First-principles data

1. tetragonal BaCu2As2 (I4/mmm, no. 139), Ni-on-Cu substitution, 1 in 10: DFT-LDA (remark: doubtful: it includes the strain energy of another functional's geometry) substitutional energy -0.37 eV